| Compound | Symmetry | Functional | Thin-film extinction coefficient (k) at λ = 248 nm | 248 nm refractive index (RI) of the film |
|---|---|---|---|---|
| Sc$_{5}$GeTe$_{4}$ | R$\bar{3}$m | r2SCAN+rVV10, with independent particles | 1.86 | 2.34 |
| LaNiCd | Cmcm | r2SCAN, with independent particles | 2.22 | 1.05 |
| rock salt NbC | - | r2SCAN+rVV10, with independent particles | 2.56 | 2.57 |
| In$_{3}$Te$_{2}$ | P$\bar{3}$m1 | r2SCAN, with independent particles | 2.06 | 0.98 |
| V$_{6}$MnSi | Pm$\bar{3}$ | r2SCAN, with independent particles | 3.10 | 1.79 |
| Mn$_{3}$Ga$_{2}$O$_{8}$ | C2/m | r2SCAN+U with the gap of HSE06, with independent particles | 0.56 | 2.68 |
| Hf$_{6}$ON$_{2}$ | P$\bar{3}$1m | r2SCAN, with independent particles | 1.83 | 2.22 |
| Hf6RuSb2 | P-62m | r2SCAN, with independent particles | 2.45 | 2.28 |
| AgAu$_{4}$In | C2/m | r2SCAN, with independent particles | 1.54 | 1.44 |
| YGeTe4 | Cmc21 | r2SCAN+rVV10, with independent particles | 2.46 | 2.27 |
| V$_{7}$Ge | Pm$\bar{3}$ | r2SCAN, with independent particles | 3.19 | 1.80 |
| Fe$_{4}$Ti$_{2}$O$_{9}$ | P1 | r2SCAN+U with the gap of HSE06, with independent particles | 1.00 | 2.56 |